Calculated properties

formula & symmetry & method & result \\
\hline
Ba2GaAsTe5 & Pnma & r²SCAN+rVV10 & electron occupation of the 4s subshell per arsenic atom 1.9; barycentre of the filled part of the As 4s band referenced to the valence band edge Ev -10.21 eV; electron occupation of the 4p subshell per arsenic atom 3.0; barycentre of the filled part of the As 4p band referenced to the valence band edge Ev -3.20 eV; electron occupation of the 5s subshell per tellurium atom 1.8; barycentre of the filled part of the Te 5s band referenced to the valence band edge Ev -10.08 eV \\
Ba4PdTeI2 & P2/m & r²SCAN+rVV10 & electron occupation of the 5p subshell per barium atom 6.0; band center ε_5p − EF of occupied Ba states -14.76 eV; electron occupation of the 4d subshell per palladium atom 9.7; band center ε_4d − EF of occupied Pd states -2.94 eV; electron occupation of the 5s subshell per tellurium atom 1.9; band center ε_5s − EF of occupied Te states -11.71 eV \\
La4Ni3FeO12 & P-1 & r²SCAN+U & electron occupation of the 5d subshell per lanthanum atom 1.1; band center ε_5d − EF of occupied La states -3.44 eV; electron occupation of the 4f subshell per lanthanum atom 0.2; band center ε_4f − EF of occupied La states -2.56 eV; electron occupation of the 3d subshell per nickel atom 8.1; band center ε_3d − EF of occupied Ni states -3.80 eV \\
Ta4BSe5 & C2/m & r²SCAN & electron occupation of the 5d subshell per tantalum atom 3.8; band center ε_5d − EF of occupied Ta states -3.55 eV; electron occupation of the 2p subshell per boron atom 2.6; band center ε_2p − EF of occupied B states -3.95 eV; electron occupation of the 4p subshell per selenium atom 4.4; band center ε_4p − EF of occupied Se states -3.74 eV \\
Ti9ZnIn2 & P4/mmm & r²SCAN & electron occupation of the 3d subshell per titanium atom 2.9; band center ε_3d − EF of occupied Ti states -1.43 eV; electron occupation of the 3d subshell per zinc atom 9.9; band center ε_3d − EF of occupied Zn states -6.98 eV; electron occupation of the 5s subshell per indium atom 1.2; band center ε_5s − EF of occupied In states -6.40 eV \\
AgCoPdO4 & Imma & r²SCAN+U & electron occupation of the 4d subshell per silver atom 9.7; barycentre of the filled part of the Ag 4d band referenced to the valence band edge Ev -2.11 eV; electron occupation of the 3d subshell per cobalt atom 7.2; barycentre of the filled part of the Co 3d band referenced to the valence band edge Ev -2.49 eV; electron occupation of the 4d subshell per palladium atom 8.0; barycentre of the filled part of the Pd 4d band referenced to the valence band edge Ev -3.95 eV \\
C4H8MnN2O6 & C2/c & r²SCAN+U+rVV10 & electron occupation of the 2p subshell per nitrogen atom 3.7; barycentre of the filled part of the N 2p band referenced to the valence band edge Ev -6.13 eV; electron occupation of the 1s subshell per hydrogen atom 0.6; barycentre of the filled part of the H 1s band referenced to the valence band edge Ev -7.33 eV; electron occupation of the 3d subshell per manganese atom 5.2; barycentre of the filled part of the Mn 3d band referenced to the valence band edge Ev -2.06 eV \\
Sr11P10 & Immm & r²SCAN+rVV10 & electron occupation of the 3p subshell per phosphorus atom 4.5; barycentre of the filled part of the P 3p band referenced to the valence band edge Ev -2.24 eV \\
BiMn(AsO4)2 & I-4m2 & r²SCAN+U & electron occupation of the 6s subshell per bismuth atom 1.6; band center ε_6s − EF of occupied Bi states -8.09 eV; electron occupation of the 6p subshell per bismuth atom 1.1; band center ε_6p − EF of occupied Bi states -4.88 eV; electron occupation of the 3d subshell per manganese atom 5.1; band center ε_3d − EF of occupied Mn states -2.03 eV \\
C16H12O11U & P-1 & r²SCAN+rVV10 & electron occupation of the 6d subshell per uranium atom 1.7; barycentre of the filled part of the U 6d band referenced to the valence band edge Ev -3.69 eV; electron occupation of the 5f subshell per uranium atom 2.6; barycentre of the filled part of the U 5f band referenced to the valence band edge Ev -1.80 eV; electron occupation of the 1s subshell per hydrogen atom 0.6; barycentre of the filled part of the H 1s band referenced to the valence band edge Ev -5.66 eV \\
Zr3Pd4Ge4 & Immm & r²SCAN & electron occupation of the 4d subshell per zirconium atom 3.0; band center ε_4d − EF of occupied Zr states -2.50 eV; electron occupation of the 4d subshell per palladium atom 9.2; band center ε_4d − EF of occupied Pd states -4.02 eV; electron occupation of the 4s subshell per germanium atom 1.3; band center ε_4s − EF of occupied Ge states -9.58 eV \\
BaNiIn & C2/m & r²SCAN & electron occupation of the 5p subshell per indium atom 2.7; band center ε_5p − EF of occupied In states -1.69 eV \\
Nb4GeC3 & P6_3/mmc & r²SCAN & electron occupation of the 4d subshell per niobium atom 4.0; electron occupation of the 4s subshell per germanium atom 1.4; band center ε_4s − EF of occupied Ge states -9.11 eV; electron occupation of the 4p subshell per germanium atom 2.7; band center ε_4p − EF of occupied Ge states -3.59 eV; electron occupation of the 2p subshell per carbon atom 3.2 \\
Y16Se16F15 & Pm & r²SCAN & electron occupation of the 4d subshell per yttrium atom 1.2; barycentre of the filled part of the Y 4d band referenced to the valence band edge Ev -4.83 eV; electron occupation of the 4p subshell per selenium atom 4.8; barycentre of the filled part of the Se 4p band referenced to the valence band edge Ev -3.66 eV; electron occupation of the 2p subshell per fluorine atom 5.6; barycentre of the filled part of the F 2p band referenced to the valence band edge Ev -7.92 eV \\
LiLa2HO3 & Immm & r²SCAN & electron occupation of the 1s subshell per hydrogen atom 1.3; barycentre of the filled part of the H 1s band referenced to the valence band edge Ev -2.16 eV \\
BaIn2Sn6 & Immm & r²SCAN & electron occupation of the 5p subshell per barium atom 6.0; band center ε_5p − EF of occupied Ba states -14.56 eV; electron occupation of the 5s subshell per indium atom 1.5; band center ε_5s − EF of occupied In states -4.37 eV; electron occupation of the 5p subshell per indium atom 1.6; band center ε_5p − EF of occupied In states -3.98 eV \\